Calculated properties

## wurtzite gallium(III) nitride, complex of a substitutional Li impurity at the Ga site and a N vacancy, charge 0, spin 1/2, about Cs symmetry, nucleus: Ga with 3 N at 1.89 to 1.90 Å, 3.47 Å from the atom with the most spin
HSE06 results
remark: this charge is never the stable one
CQ(⁶⁹Ga): 84.8 MHz
electric field gradient asymmetry parameter: 0.07
N↑ − N↓ in the atom's Voronoi cell: 0.157 electrons
atomic s spin population ρs (PAW sphere): 0.004 electrons
p contribution to the site's PAW-sphere spin magnetisation: 0.039 electrons
Nd↑ − Nd↓ in the atom's PAW sphere: 0.008 electrons